Computed values

| Formula | Case | Functional | Remark | Ir 4f7/2 BE (vs. EF, one-point calibration to experiment) [eV] | ΔEB(Ir 4f7/2) relative to the substrate line [eV] |
|---|---|---|---|---|---|
| Ir(111) with one fcc-bound O atom per four top-layer Ir atoms (2×2 periodicity) | surface Ir atom (bonded to O and 9 Ir, and to C of the adsorbate; 1.1 Å below the adsorbate-free surface's top heavy atom; one of 2 alike) beside intact adsorbed CH2, coverage 0.98 per nm² | PBEsol ΔSCF on r²SCAN+rVV10 geometries | partly dissociated, with a bond stretched by over 18%; at best metastable, as a reacted form is lower | 60.97 | 0.17 |